Compound & Symmetry & Case & Method & Remark & Result \\
\hline
amorphous In-Ga-Zn-O (In:Ga:Zn = 3:1:1) & - & In atom (bonded to 6 O at 2.10 to 2.44 Å), defect-free, quenched sample 3 & r2SCAN with semicore states & such values missed their lab check, which had only other elements; a learned potential made the glass & ¹¹⁵In quadrupolar coupling constant C_Q -294 MHz \\
porous organosilica glass (SiCOH) with Me/Si = 2/3 (simulation cell: Si27C18O45H54) & - & one Ar atom, at one cell's bottleneck, centred 2.94 Å from the nearest atom of the undisturbed glass, closest contact Ar to H 2.98 Å & r2SCAN on r2SCAN+rVV10 geometries & not checked against measurements; the glass is a bond-switching model & energy barrier for permeation from the gas phase to the highest saddle point on the most favourable path through the glass -0.03 eV; migration barrier from the lowest-energy site to the highest saddle point on the most favorable path through the glass 0.03 eV \\
AuLa2 & Pnma, No. 62 & r2SCAN structure, axes b < a < c & r2SCAN + spin-orbit coupling & - & average Fermi velocity 3.09 ×10⁵ m/s \\
thermal ALD of Mo on Mo(110) from MoO2(acac)2, then HI, then H2 & - & doses: 10 Pa for 2 s then 100 Pa for 10 s then 100 Pa for 10 s, with 5 s purges, acac: acetylacetonate & a mean-field microkinetic model on r2SCAN+rVV10//rev-vdW-DF2 (worse than guessing on published processes) & this model missed its lab check; the model has no sink for the precursor's carbon, so any that stays limits growth; no growth of Mo, with solid C favoured; that may be false, as this functional puts deposition too far uphill & net Mo growth per cycle at 100 °C 0.00 atoms/nm² \\
gaseous PdOBr & - & name: bromooxopalladium & ωB97X-D3(BJ) & - & Hirshfeld charge on Pd 0.68 e; Hirshfeld charge on O -0.25 e; Hirshfeld charge on Br -0.43 e; Pd Hirshfeld spin population 1.50; O Hirshfeld spin population 1.32; Br Hirshfeld spin population 0.17 \\
amorphous indium zinc oxide with an atomic In:Zn ratio of 1:1 & - & metal with the most spin at interstitial H (charge 0; with a neutral H atom or a hole on O) & LAK on r2SCAN geometries & a learned potential made the glass; the isotropic part lacks core polarization; such forms are almost never the stable ones; most sites ionize in HSE06 & isotropic ⁶⁷Zn hyperfine coupling (mean over 10 sites where that is Zn) -42.0 MHz; isotropic ⁶⁷Zn hyperfine coupling (lowest of 10 sites where that is Zn) -63.0 MHz; isotropic ⁶⁷Zn hyperfine coupling (highest of 10 sites where that is Zn) -26.0 MHz; scatter (1σ) of the isotropic ⁶⁷Zn hyperfine coupling (over 10 sites where that is Zn) 14 MHz \\
Co(Me-amd)2 adsorbed on Si-terminated CoSi2(111) & - & Me-amd: N,N'-dimethylacetamidinate & RPBE//rev-vdW-DF2 & the same calculation in rev-vdW-DF2 missed its lab check on binding energies & harmonic-oscillator adsorption free energy at 10 Pa, 200 °C 0.17 eV; harmonic-oscillator adsorption free energy at 10 Pa, 300 °C 0.56 eV; harmonic-oscillator adsorption free energy at 10 Pa, 400 °C 0.94 eV \\
freestanding (011)-oriented HfO2 thin film 4 cation layers thick, cut from the ferroelectric orthorhombic Pca2_1 phase & - & polar axis c, with 1 × (OH⁻ added on the positive face and H⁺ added on the negative face) per 37 Å² cell & HSE06 on r2SCAN+rVV10 geometries & not checked against measurements; sensitive to the arrangement of H; the k-mesh can miss a band edge & ionisation energy EI on the P+ side 7.81 eV; IE of the P⁻ face 6.52 eV; electron affinity of the positive polar surface 2.60 eV; P− surface electron affinity 1.31 eV; calculated VBM–CBM gap (counting any surface states) 5.22 eV \\
initially bare amorphous Al2O3, after adsorbing 9.9 HCl per nm² & - & 1.11 nm² cell & r2SCAN+rVV10 & a rebuilt layer, which a real surface needn't reach; one patch of a glass that a learned potential made & ΔV_vac relative to the unmodified surface, referenced to the bulk-like potential in the slab interior 1.50 eV \\
gaseous IrF6⁺ & - & triplet, cation of: iridium hexafluoride & B2GP-PLYP-D3(BJ)//ωB97X-D3(BJ) & the singlet is spin-contaminated, so the true gap is probably about twice this & singlet–triplet splitting ΔEST (singlet minus triplet, no ZPE) 0.24 eV \\
Cd2Au4Ca & I4/mmm, No. 139 & r2SCAN structure & PBEsol & - & a-axis ρ₀λ figure of merit in the constant-mean-free-path approximation 14.9 ×10⁻¹⁶ Ω m²; ρ₀λ product along c (constant mean free path approximation) 16.9 ×10⁻¹⁶ Ω m²; product of bulk resistivity and electron mean free path ρ0λ (constant λ, conductivity averaged over directions) 15.5 ×10⁻¹⁶ Ω m² \\
O3 adsorbed on bare InP(110) & - & coverage 0.68 per nm², intact & ωB97M-V//r2SCAN+rVV10 & the same calculation in r2SCAN+rVV10 missed its lab check; at best metastable, as a reacted form is lower in r2SCAN+rVV10 & E_slab+ads − E_slab − E_ads,free -1.35 eV \\
RuHF2 → RuF2 + H (gas phase) & - & - & PBE0-D3(BJ)//ωB97X-D3(BJ) & not checked against measurements & BDE(0 K) 2.27 eV \\
the reaction iPr-amd* + O* → CH3CH(CH3)NC(CH3)NC(CH3)CH3* + OH* on Cu(111) & - & iPr-amd: N,N'-diisopropylacetamidinate & RPBE//rev-vdW-DF2 & not checked against measurements & surface reaction energy ΔE, each adsorbate in its own cell 0.41 eV \\
BuNH2 adsorbed on bare Ru(0001) & - & coverage 0.99 per nm², intact & r2SCAN+rVV10 & - & shortest N(adsorbate)-Ru(surface) bond length 2.21 Å; largest adsorption-induced change in C-N bond length 0.022 Å; largest adsorption-induced change in C-H bond length 0.018 Å; largest-magnitude change in C-C bond length on adsorption (signed) -0.013 Å \\
Mo substituting for Si at the asymmetric 60° grain boundary (-9 3 4)/(-5 -1 20) in C11b MoSi2 & - & lowest arrangement found, 6.63 antisite atoms per nm² & r2SCAN + Landauer transport & this method missed its lab check on pure metals' clean boundaries; a lower structure may exist; sensitive to the cell, as the crystal has few channels & area-specific resistance 37.1 fΩ m²; average electron reflection coefficient, incident from the (-9 3 4) grain 81.1 %; average electron reflection coefficient, incident from the (-5 -1 20) grain 83.9 %; ballistic Landauer conductance per unit area 0.02222 ×10¹⁵ S/m² \\
reactant complex of the gas-phase abstraction Ir(MeCp)(chd) + OH → Ir(cyclo[C(CH2)CHCHCHCH])(chd) + H2O & - & doublet; chd: 1,3-cyclohexadiene & ωB97M-V//ωB97X-D3(BJ) & not checked against measurements & relative enthalpy at 298 K (vs. separated reactants) -66.6 kJ mol⁻¹ \\
free-standing (0001) film of 5 cation layers cut from layered hexagonal (P63/mmc) AlN & - & indexed on a 3.3 × 3.3 × 4.1 Å cell, bare & HSE06 on r2SCAN+rVV10 geometries & not checked against measurements; the k-mesh can miss a band edge & depth of the bulk conduction band minimum below the mean vacuum level of the two faces 0.66 eV \\
a-InGaZnO4 (cooling rate 3 K/ps) & - & In atom (bonded to 6 O; to 5 O without the defect; 3.09 Å from the defect) at an O vacancy (charge 0; the missing O was bonded to 3 In and 1 Zn; nearest metals Zn at 1.7 Å, In at 1.8 Å, In at 2.6 Å, In at 3.1 Å and In at 3.3 Å) & r2SCAN & not checked against measurements; a learned potential made the glass; with the core hole its sign may differ & initial-state In 1s binding energy relative to the average for indium in the defect-free film -0.14 eV; initial-state contribution to the In 1s binding energy shift, referenced to the same atom with no defect present 0.12 eV \\
amorphous In-Ga-Zn-O (In:Ga:Zn = 3:1:2) & - & Ga atom (bonded to 4 O; 3.89 Å from the defect) at interstitial H (charge -1; as a hydroxyl; nearest metals Ga at 2.4 Å, In at 2.6 Å, In at 2.7 Å, Zn at 3.3 Å and In at 3.6 Å) & LAK on r2SCAN geometries & such values missed their lab check; a learned potential made the glass; it may ionize in a larger cell; metals trap two of the electrons, and in HSE06 such forms are almost never as stable as charge +1 & ⁷¹Ga quadrupolar coupling constant C_Q 11.5 MHz \\
NH_S substitutional complex in monolayer 1T-HfS2 without substrate & - & - & HSE06 & - & most stable charge state for EF at midgap 0.00 e; sole thermodynamically stable charge 0.00 e \\
reaction SiCl2OCH(CH2N(CH3)2)(CH3)* → SiClOCH(CH2N(CH3)2)(CH3)* + Cl* on Ni/Si-terminated NiSi(010) (axes b < a < c) & - & - & rev-vdW-DF2 & this method missed its lab check; the surface itself rearranges & forward barrier Ea,fwd, referenced to the adsorbed reactant 0.60 eV \\
an O vacancy near the interface of monoclinic ZrO2(001) on amorphous SiO2 & - & 0.6 Å into the amorphous SiO2 from interface 1, at a site bonded to 1 Si + 1 Zr & HSE06 & one site in one model & integrated spin density in charge state +2 0.00 μB; minimum Si-Zr distance across the vacancy (q = +2) 4.34 Å \\
reaction Al(CH3CH(CH2)CH3)(hfac)* → Al(CH3CH(CH2)CH3)* + hfac* on Al-terminated θ-CuAl2(001) & - & hfac: hexafluoroacetylacetonate & harmonic transition-state theory on optB88-vdW//rev-vdW-DF2 & the same calculation in rev-vdW-DF2 missed its lab check on barriers; the surface itself rearranges; the barrier may be too low, as DFT didn't follow the whole path & 300 °C reverse rate constant per site at unit coverages, log10(k/s⁻¹) 5.2 \\